Simulation summary

Crystal; Space group; Case; Functional; Result
Ba₂CuN₂; #139; neutral B interstitial (Bᵢ), cell size N_atoms = 25; DFT (r2SCAN); density of states within about 0.4 eV of the Fermi level 0.399 states/eV per atom
(110)-oriented Pt₄Cu surface; #87; 8.6 Å slab; DFT (r2SCAN); density of states within about 0.2 eV of the Fermi level 1.312 states/eV per atom
HfMnIr₂; #225; Rh substituting for Ir (RhIr), substitution level 1/16; DFT-PBEsol; substitution energy -0.16 eV
SrAu₃Sn₂; #12; -; PET-MAD-S 1.6 (machine-learned potential); lowest optical phonon at the zone centre (negative if imaginary) 18.49 cm⁻¹
Zn₃HgSe₂Te₂; #8; -; Stillinger-Weber (force field); volume 26.8 Å³ per atom
MnTiVSe₄; #1; Zr substituting for Ti (Zr_{Ti}), substitution level 1/4; sX-LDA; "calculated widest gap near the Fermi level 0.905 eV; calculated gap between filled and empty levels 0.905 eV; net spin moment of the cell 0.000 μB; largest spin moment on one atom 4.670 μB"
CaPtAl; #129; -; DFT (r2SCAN); formation energy -1.04 eV per atom
CaAg2S2; P-3m1; Hg substituting for Ag, 1 in 18; PBEsol0; "calculated gap between filled and empty levels 0.890 eV; net spin moment of the cell 1 μB; largest spin moment on one atom 0.221 μB"